Computed values

B<sub>4</sub>MnNb<sub>5</sub>Ru<sub>10</sub> (space group P4/m) | DFT-r2SCAN | free-carrier plasma frequency 2.83 eV | RMS Fermi velocity 3.34 ×10⁵ m/s | bulk resistivity × electron mean free path 22.2 ×10⁻¹⁶ Ω m² | minimum plasma frequency 1.86 eV | highest plasma frequency ω<sub>p</sub> in any direction 4.13 eV | ρλ along the most favorable axis 11.6 ×10⁻¹⁶ Ω m²
Rb<sub>2</sub>S<sub>3</sub>V (space group C2/m) | r²SCAN+rVV10 | energy above the convex hull 3 meV atom⁻¹ | cohesion energy 4.03 eV/atom | mass density 2.99 g cm⁻³
BaGe<sub>2</sub>Zn<sub>2</sub> (space group I4/mmm) | DFT-r2SCAN | imaginary part of the interband dielectric function at 0.5 eV 44 | imaginary part of the interband dielectric function at 0.75 eV 28 | imaginary part of the interband dielectric function at 1 eV 23 | imaginary part of the interband dielectric function at 1.25 eV 14 | imaginary part of the interband dielectric function at 1.5 eV 12 | imaginary part of the interband dielectric function at 2 eV 11
PtTi2Se6 (space group C2/m) | r²SCAN+rVV10 | 5d orbital population per Pt atom (occupied states) 8.4 | centre of gravity of the occupied Pt 5d states with respect to the Fermi energy -4.42 eV | 3d orbital population per Ti atom (occupied states) 2.6 | centre of gravity of the occupied Ti 3d states with respect to the Fermi energy -3.07 eV | 4p orbital population per Se atom (occupied states) 4.4 | centre of gravity of the occupied Se 4p states with respect to the Fermi energy -3.18 eV
Ga<sub>7</sub>La<sub>2</sub>Zn (space group P-4m2) | DFT-r2SCAN | mean Bader basin volume V<sub>Bader</sub> of La 23.3 Å³ | mean Bader basin volume V<sub>Bader</sub> of Zn 17.5 Å³ | mean Bader basin volume V<sub>Bader</sub> of Ga 19.6 Å³
Pu5Ga3 (space group I4/mcm) | DFT-r2SCAN | free-carrier plasma frequency 2.19 eV | RMS Fermi velocity 2.08 ×10⁵ m/s | bulk resistivity × electron mean free path 28.9 ×10⁻¹⁶ Ω m² | minimum plasma frequency 1.65 eV | highest plasma frequency ω<sub>p</sub> in any direction 2.99 eV | ρλ along the most favorable axis 18.2 ×10⁻¹⁶ Ω m²
Y3IrSn (space group Cmcm) | DFT-r2SCAN | ε′(633 nm) 0.54 | imaginary permittivity ε″ at 633 nm 18
Cl<sub>4</sub>K<sub>6</sub>O (space group R-3c) | r²SCAN+rVV10 | 3p orbital population per K atom (occupied states) 6.0 | K 3p-band center vs. VBM (occupied states) -13.80 eV | 2p orbital population per O atom (occupied states) 5.4 | O 2p-band center vs. VBM (occupied states) -0.08 eV | 3p orbital population per Cl atom (occupied states) 5.8 | Cl 3p-band center vs. VBM (occupied states) -3.79 eV
Ba<sub>3</sub>MgSe<sub>8</sub>Y<sub>3</sub> (space group R-3m) | r²SCAN+rVV10 | calculated E<sub>gap</sub> 0.00 eV
C<sub>20</sub>H<sub>14</sub>O<sub>4</sub> (space group P-1) | r²SCAN+rVV10 | C–H nearest-neighbor distance 1.08 Å | C–O nearest-neighbor distance 1.21 Å | minimum C–C interatomic distance 1.36 Å
As<sub>2</sub>HeO<sub>3</sub> (space group Fd-3m) | r²SCAN+rVV10 | formation energy from the elements -1.07 eV/atom
C<sub>15</sub>H<sub>11</sub>ClO<sub>4</sub> (space group P2<sub>1</sub>) | r²SCAN+rVV10 | energy separation between the two highest valence bands 0.09 eV